Al3Sc (scandium trialuminide) (space group Pm-3m), Bi dissolved, rich limits set by the pure elements or spontaneous vacancies, ignoring other compounds | RPBE on r2SCAN geometries (remark: the same calculation in r2SCAN missed its lab check) | activation energy for Al-vacancy-mediated diffusion at equilibrium under Al-rich conditions, referenced to the most stable site: 1.89 eV | activation energy for Al-vacancy-mediated diffusion at equilibrium under Sc-rich conditions, referenced to the most stable site: 1.31 eV